Computed values

| Compound | Space group | System | measured | Functional | Remark | Result |
|---|---|---|---|---|---|---|
| HgCdSSe(11-20) slab | P3m1 | 4.3 Å thin film | - | vdW-DF-cx | - | ionisation energy 5.9 eV |
| L10 VIr(110) slab | - | 11.5 Å thin film | - | vdW-DF-cx | - | workfunction 4.5 eV |
| In2PAs(001) slab | P213 | 7.4 Å thin film | - | r2SCAN | doubtful: the cells may differ in a second way, such as a distortion that only some of them made, so their differences needn't come from the stated change | ⟨dNN⟩ 2.549 angstrom; film thickness measured between the outermost atomic centers 6.725 angstrom; minimum nearest-neighbour distance 2.502 angstrom |
| Hf2CN(10-10) slab | P-3m1 | 8.2 Å thin film | - | PBEsol | - | E_surf 2.8 J/m^2 |
| AlYO3(11-20) slab | R-3c | 7.9 Å thin film | - | PBEsol | - | ionisation energy 6.5 eV |
| rutile-type SiO2(100) slab | - | 19.0 Å thin film | SiO2 (amorphous): ionisation energy 9.4 eV | r2SCAN | - | ionisation energy 8.8 eV |
| HfSn2S5Se | Cm | sheet, 1 layer | - | LDA | doubtful | E_vac − E_CBM 5.9 eV |
| GaInNAs(11-20) slab | R3m | 7.4 Å thin film | - | PBE | - | ⟨dNN⟩ 2.175 angstrom; film thickness measured between the outermost atomic centers 6.958 angstrom; minimum nearest-neighbour distance 1.937 angstrom |
| Hg4Pt | Im-3m | Ni substituting for Pt, 1 in every 5 substituted | - | PBEsol | - | ΔE_sub 0.5 eV |
| Sb2SeTe2 | P1 | neutral vacancy on the Se sublattice (3-fold site), 30-atom host supercell, chemical potentials taken from the elemental phases | - | PBE | - | formation energy 1.3 eV |
| Ge18Si23P | Cm | - | - | SCAN | doubtful | largest atomic spin magnetic moment 0.004 μB |
| Li2CSe3 | P63/mcm | neutral Se vacancy, 36-atom cell, from the pure elements | - | PBE | doubtful: a reported test of magnetic order or of stability may not show what is said of it | formation energy -0.2 eV |